Simulation summary

Q: What does HSE06 at r2SCAN's lattice give for a defect pair of a Sr-on-Hf substitution and a N-on-O substitution in hafnium oxide [Pca21] (charge 0, at a 3-fold site of O, C1 symmetry, local vibrational mode: the only one, mainly a stretch of O-N) (remark: its lab check passed, but had no case like this)?
A: The harmonic vibrational frequency is 1081 1/cm.

Task: estimate the r2SCAN+rVV10 result for the band of the rock of SiH2 bonded to two Si (one mode per cell) at the reacting site before the step Cl* + H* → HCl(g) (with both atoms from the first of two neighbouring top atoms that aren't dimerised (SiH-Cl and SiH-H); each site atom also has an outer H) on Si(001)-(2×1) surface terminated with hydrogen except at the reaction site (A_cell = 2.4 nm²) (remark: less sure, as it couples to atoms that were held).
Answer: harmonic frequency 383 1/cm and harmonic wavenumber ν̃ of the deuterated analogue (D instead of H) 300 1/cm

Task: estimate the r2SCAN+rVV10 result for a loss peak (mostly the O-H stretch of weakly hydrogen-bonded OH bonded to Si) in the infrared difference spectrum (after less before, reacting groups only, field normal to the surface, 20 cm-1 line width) of the step O-H* + HfBr4 → O-HfBr3* + HBr on OH-terminated α-cristobalite SiO2(101) with 4.9 single Si-OH groups per nm² (A_cell = 1.6 nm²) (remark: such values missed their lab check in r2SCAN+rVV10; the product may have lower forms).
Answer: harmonic frequency 3696 1/cm

Q: What does RPBE at r2SCAN's lattice give for a defect pair of a H interstitial and a Si-on-Ga substitution in zinc-blende gallium arsenide (charge 0, C3v symmetry, local vibrational mode: the 2nd highest of 3, a bend or wag of H across its bond to Si, 2-fold degenerate)?
A: The harmonic frequency calculated in the 64-atom host supercell with one k-point is 862 1/cm.

Q: What does ωB97X-D3(BJ) give for gaseous GeHCl2 (name: dichlorogermyl radical)?
A: The harmonic vibrational frequency of mode 1 of 6 (ascending order) is 144 1/cm, the harmonic vibrational frequency of mode 2 of 6 (ascending order) is 426 1/cm, the harmonic vibrational frequency of mode 3 of 6 (ascending order) is 441 1/cm, the harmonic vibrational frequency of mode 4 of 6 (ascending order) is 600 1/cm, the harmonic vibrational frequency of mode 5 of 6 (ascending order) is 664 1/cm and the harmonic vibrational frequency of mode 6 of 6 (ascending order) is 2077 1/cm.

Q: What does r2SCAN give for a C antisite on the Si site in 4H-silicon carbide (4H polytype, charge 0, C3v symmetry, local vibrational mode: the 3rd highest of 3, mainly a stretch of C-C, in a phonon gap) (remark: its lab check passed, but had no case like this)?
A: The harmonic vibrational frequency is 680 1/cm, the harmonic wavenumber ν̃ with the defect's carbon-12 atom replaced by carbon-13 is 677 1/cm and the harmonic wavenumber for ¹²C → ¹³C substitution at a site 1.69 Å from the C atom of the defect is 666 1/cm.

Task: estimate the RPBE at r2SCAN's lattice result for a defect pair of a C-on-Si substitution and a C-on-N substitution in β-silicon nitride (charge +1, C1 symmetry, local vibrational mode: the highest of 4, in a phonon gap) (remark: its lab check passed, but had no case like this; the structure may be metastable in r2SCAN).
Answer: harmonic frequency calculated in the 84-atom host supercell with one k-point 810 1/cm

Task: estimate the ωB97X-D3(BJ) result for gaseous RhH2F⁺ (quartet, rearranged, cation of: fluorodihydridorhodium) (remark: a ground state's spin is unsure).
Answer: harmonic vibrational frequency of mode 1 of 6 (ascending order) 182 1/cm, harmonic vibrational frequency of mode 2 of 6 (ascending order) 359 1/cm, harmonic vibrational frequency of mode 3 of 6 (ascending order) 691 1/cm, harmonic vibrational frequency of mode 4 of 6 (ascending order) 751 1/cm, harmonic vibrational frequency of mode 5 of 6 (ascending order) 1146 1/cm and harmonic vibrational frequency of mode 6 of 6 (ascending order) 3799 1/cm